Calculated properties

Within DFT-PBEsol, lithium aluminum selenide (P-4m2, tetragonal) is found to have an electron effective mass of 0.21 m_e. Within DFT-PBEsol, MgAl2SnAs4 (I-42m, tetragonal) is found to have an electron effective mass of 0.09 m_e. Bi3SbTe4I4 (P3m1, trigonal) was studied in HSE06+D3(BJ), where its electron effective mass equals 0.37 m_e. Within DFT-PBEsol, Cu2GaBSe4 (I-4, tetragonal) is found to have an electron effective mass of 0.10 m_e. half-Heusler TaIrGe was studied in AM05, where its electron effective mass equals 0.27 m_e. Within DFT (r2SCAN), NaMg2InSe3S (Cm, monoclinic) is found to have an electron effective mass of 0.25 m_e. ordered Cd0.5Zn0.5In2O4 (R3m, rhombohedral) was studied in DFT (LDA), where its electron effective mass equals 0.15 m_e. ordered Cd0.2Hg0.4Zn0.4S (R3m, rhombohedral) was studied in DFT-PBEsol, where its electron effective mass equals 0.07 m_e. Within SG4, La3O4I (P4/mmm, tetragonal) is found to have an electron effective mass of 2.46 m_e. Be4Se3O (Amm2, orthorhombic) was studied in AM05, where its electron effective mass equals 0.37 m_e. Within HSEsol, Mg2HgZn3Te6 (P3m1) is found to have an electron effective mass of 0.11 m_e. Within DFT-PBEsol, ordered LiTa0.5Nb0.5O3 (Imm2, orthorhombic) is found to have an electron effective mass of 0.54 m_e. antifluorite lithium oxide (under uniaxial strain of +4.5% in the [111] direction, other dimensions fixed) was studied in DFT (LDA), where its electron effective mass equals 0.51 m_e. CsLiZnO2 (I-4m2, tetragonal) was studied in hybrid DFT (HSE06), where its electron effective mass equals 0.34 m_e. Within DFT (r2SCAN), AuVO3 (R-3, rhombohedral) is found to have an electron effective mass of 2.59 m_e. Within vdW-DF2, LiCuInAlTe2S2 (P1, triclinic) is found to have an electron effective mass of 0.17 m_e. Within HISS+SOC, Hg3NCl3 (Pm) is found to have an electron effective mass of 0.30 m_e. Within DFT-PBEsol, ScIn2N3 (Imm2, orthorhombic) is found to have an electron effective mass of 0.25 m_e. Within MS2, RbLi2SbBr6 (R-3, rhombohedral) is found to have an electron effective mass of 0.93 m_e. Within DFT (r2SCAN), aluminum thiophosphate (I-4, tetragonal) is found to have an electron effective mass of 0.84 m_e. ordered GaP0.8As0.2 (R3m, rhombohedral) was studied in TASK, where its electron effective mass equals 0.30 m_e. Within MS-B86bl, HgBe2SSe2 (P3m1, trigonal) is found to have an electron effective mass of 0.16 m_e. Within vdW-DF3-opt1, PbGaAlS4 (P4/nbm, tetragonal) is found to have an electron effective mass of 0.21 m_e. Within DFT (r2SCAN), BeZn4S3Te2 (R3m, rhombohedral) is found to have an electron effective mass of 0.20 m_e.